First-principles data

| formula | space group | theory | result |
|---|---|---|---|
| HfSnS3 | Pnma | evGW0 | calculated energy band gap 2.16 eV |
| CaMg₂As₂ | P3̄m1 | r²SCAN | bulk modulus B_0 55 GPa |
| NaGe₂N₃ | Cmc2₁ | r²SCAN | volumetric mass density 4.78 g cm⁻³; ΔE vs. competing phases -124 meV per atom; E_coh 4.21 eV per atom |
| AgAlTeS | Cc | HSE06 | calculated smallest direct gap 2.40 eV; calculated band gap including spin-orbit coupling 2.33 eV |
| YGa | Cmcm | r²SCAN | net magnetic moment μ 0.12 μ_B/atom |
| Ba2YGaTe5 | Cmc21 | HSE06 with spin-orbit coupling where it matters, at 300 K | valence-band DOS effective mass m_d* from HSE06 0.50 m0 |
| LaCoN3 | P21/m | r²SCAN | net magnetic moment μ 0.00 μ_B/atom |
| Sr₂Hf₇O₁₆ | R3̄ | r2SCAN+rVV10 | shear modulus 100 GPa; Young's modulus 257 GPa |